First-principles data

[r2SCAN+rVV10] 5-atom silver cluster adsorbed on the α-cristobalite SiO2(101) surface bearing 2.4 trimethylsiloxy and 2.4 OH groups per nm², lowest flat-lying form (remark: may include a change of the surface itself; an atom lies within the surface; the program warned about an electronic state; the flat form isn't level): minimum Ag–Ag distance within the cluster = 2.66 angstrom, shortest interatomic distance to H in the surface = 2.43 angstrom, Bader charge transfer from the cluster to the support (positive when the cluster loses electrons) = 0.18 e, cluster net spin magnetic moment from Hirshfeld analysis = 0.8 Bohr magnetons, cluster adhesion energy referenced to the unrelaxed gas-phase cluster in its supported shape (positive means bound) = 1.49 eV